Calculated properties

compound; symmetry; system; theory; electronic permittivity, as AMSET was given it
Ni3Co2Ti4ScLi3Ge5; C2; temperature: 600, bands: hse06, carriers: holes, doping: 21; perturbation theory (r2SCAN); 20.2
BaHgCdSb2 (barium mercury cadmium antimonide); Pnma; temperature: 600, bands: hse06, carriers: electrons, doping: 19; perturbation theory (r2SCAN); 19.1
Mg3As2Te2Se4; R-3m; temperature: 600, bands: hse06, carriers: electrons, doping: 19; perturbation theory (r2SCAN); 13.3
cinnabar-type mercury selenide; P3121; temperature: 600, bands: hse06, carriers: electrons, doping: 19; perturbation theory (r2SCAN); 10.1
In18O19; Imm2; temperature: 900, bands: hse06, carriers: electrons, doping: 19; perturbation theory (r2SCAN); 5.1
AuAgSiSe3; P21/c; -; perturbation theory (r2SCAN); 6.8
Se8S; P2/c; temperature: 600, bands: hse06, carriers: holes, doping: 19; perturbation theory (r2SCAN); 8.5
SnTe; Pnma; temperature: 300, bands: hse06, carriers: holes, doping: 19; perturbation theory (r2SCAN); 20.2